{"compound": "SrBiCuS3", "space_group": "Cmcm", "method": "PBEsol", "remark": "doubtful", "CBM effective mass [m_0]": 0.39}
{"compound": "MgCdZn2O4", "space_group": "P3m1", "system": "uniaxial strain ∥ [1-100]: -1%", "method": "PBEsol", "CBM effective mass [m_0]": 0.14}
{"compound": "Y3Sc2AlN6", "space_group": "Cm", "method": "PBE", "remark": "doubtful: the gap is so narrow that the bands may be inverted", "CBM effective mass [m_0]": 0.20}
{"compound": "cubic ZrO2", "space_group": "Fm-3m", "method": "LDA", "CBM effective mass [m_0]": 0.71}